First-principles data

According to r2SCAN+D3(BJ), triclinic Pb4H6Cl10Si4 (P-1, no. 2) (-3.6% [100] uniaxial strain) has a mean electron effective mass of 1.02 electron masses.

At the PET-OMat-S (machine-learned potential) level, rhombohedral V2WRe2 (R-3m, no. 166) shows an elastic constant C44 of 135.2 GPa, a Poisson's ratio (Hill average) of 0.300, a longitudinal speed of sound in a polycrystal of 5.455 km/s, a transverse speed of sound in a polycrystal of 2.915 km/s and an elastic Debye temperature of 397.4 K.